Calculated properties

the free ion's multiplets predicts that PbSm3N (Pm-3m) has a free f ion's effective moment at 300 K of 1.6 μB. the free ion's multiplets gives B-type Dy2O3 a free f ion's effective moment at 300 K of 10.6 μB. the free ion's multiplets predicts that CmAu2Ge2 (P21/m) has a free f ion's effective moment at 300 K of 7.7 μB. the free ion's multiplets gives Fe2Ce5B6 (R-3m) a free f ion's effective moment at 300 K of 2.6 μB.